Computed values

PBE gives a thin film exposing the (010) face of vanadia (thickness ≈ 12 Å) an ionization energy of 6.55 eV.